Within r2SCAN, $\mathrm{N_{Se}}$-$\mathrm{N_{Se}}$ in 2H-tungsten(IV) selenide (space group P6$_{3}$/mmc) (2H phase, experimental lattice parameters, 0 charge state, Cs symmetry) is found to have a ⟨d(N–W)⟩ over 3 neighbours of the defect's second N atom of 2.009 angstrom, a ⟨d(N–W)⟩ over 3 W neighbors of one of the defect's two N atoms of 2.009 angstrom and a net μ$_{spin}$ of 0 Bohr magnetons.